Calculated properties

HSE06+D3(BJ) predicts that NbMoS4 (R3m) (+1.5% shear strain between [11-20] and [1-100]) has a density of electronic states g(E) within roughly 0.2 eV on either side of the Fermi level of 0.328 states/eV per atom, an E(ε) − E(0) of 0.895 meV atom⁻¹ and a tangential stress of 1.203 GPa.